Simulation summary

1. gaseous Ru((CH3)3CNH)Cl3: PBE0-D3(BJ)//ωB97X-D3(BJ) ΔE_ST (triplet minus singlet) 25.2 kJ/mol
2. Ni2Si (Pnma, orthorhombic), one B atom captured by the Ni monovacancy, the lowest of the inequivalent Ni sites, B next to 8 Ni, one Si atom moved from its own site to a site of Ni: RPBE on rescaled r2SCAN geometries (remark: not checked against measurements; includes the vacancy's move to another kind of site) interstitial B–vacancy binding energy without zero-point correction (positive = attractive) 0.56 eV, E_b(B–vacancy) for interstitial B (positive = bound, incl. r²SCAN ZPE) 0.60 eV